amorphous InGaZnO4, O atom (bonded to 2 Ga and 2 Zn; 3.36 Å from the defect) at an O vacancy (charge +2; the missing O was bonded to 2 Ga and 1 Zn; nearest metals Ga at 2.3 Å, Zn at 2.4 Å, Ga at 2.4 Å, Ga at 3.1 Å and In at 3.5 Å) | r²SCAN (remark: not checked against measurements; a learned potential made the glass; without the cell's charged background, about 0.2 eV higher per unit of positive charge; with the core hole its sign may differ) | initial-state O 1s binding energy relative to the average for oxygen in the defect-free film: 1.00 eV | initial-state O 1s core-level binding energy shift relative to the same atom in the defect-free structure: 0.30 eV